Q: What does r2SCAN give for BaSrCa2 (Cm)?
A: The resistivity–mean free path product along the worst axis is 135 ×10⁻¹⁶ Ω m² and the transport spin polarization P<sub>t</sub> is 22 %.

Q: What does r2SCAN+rVV10 give for Sr<sub>3</sub>GaBi (No. 12)?
A: The resistivity–mean free path product along the worst axis is 615 ×10⁻¹⁶ Ω m².

Q: What does r2SCAN give for Sc<sub>4</sub>MnZn (No. 2)?
A: The resistivity–mean free path product along the worst axis is 50.2 ×10⁻¹⁶ Ω m².

Task: estimate the r2SCAN result for La3NiPd (C2/m).
Answer: resistivity–mean free path product along the worst axis 45.7 ×10⁻¹⁶ Ω m²

Q: What does r2SCAN give for Zr<sub>5</sub>C<sub>4</sub> (No. 166)?
A: The resistivity–mean free path product along the worst axis is 95.8 ×10⁻¹⁶ Ω m².

Q: What does r2SCAN give for Ti5AuZn4 (Pmmm)?
A: The resistivity–mean free path product along the worst axis is 22.1 ×10⁻¹⁶ Ω m².

Q: What does r2SCAN give for Sr<sub>2</sub>LaRh (No. 129)?
A: The resistivity–mean free path product along the worst axis is 513 ×10⁻¹⁶ Ω m².

Q: What does r2SCAN give for MgZr<sub>2</sub>C (No. 160)?
A: The resistivity–mean free path product along the worst axis is 64.3 ×10⁻¹⁶ Ω m².

Task: estimate the r2SCAN+rVV10 result for Ba8IrAu2 (C2/m).
Answer: resistivity–mean free path product along the worst axis 50.5 ×10⁻¹⁶ Ω m² and transport spin polarization P<sub>t</sub> -7 %

Task: estimate the r2SCAN result for Ba<sub>2</sub>NiZn<sub>2</sub> (No. 166).
Answer: resistivity–mean free path product along the worst axis 121 ×10⁻¹⁶ Ω m²

Task: estimate the r2SCAN result for Ba<sub>8</sub>Au<sub>4</sub>Zn (No. 12).
Answer: resistivity–mean free path product along the worst axis 61.9 ×10⁻¹⁶ Ω m² and transport spin polarization P<sub>t</sub> 3 %

Q: What does r2SCAN give for BaRhZn (No. 129)?
A: The resistivity–mean free path product along the worst axis is 40.6 ×10⁻¹⁶ Ω m².

Task: estimate the r2SCAN result for Ca<sub>2</sub>LaPd (No. 63).
Answer: resistivity–mean free path product along the worst axis 53.8 ×10⁻¹⁶ Ω m²

Q: What does r2SCAN give for CaLaAg (No. 107)?
A: The resistivity–mean free path product along the worst axis is 118 ×10⁻¹⁶ Ω m².

Q: What does r2SCAN give for SrLa2C (P-3m1)?
A: The resistivity–mean free path product along the worst axis is 32.2 ×10⁻¹⁶ Ω m².

Task: estimate the r2SCAN result for Ba<sub>8</sub>Mg<sub>2</sub>Ag (No. 12).
Answer: resistivity–mean free path product along the worst axis 83.0 ×10⁻¹⁶ Ω m²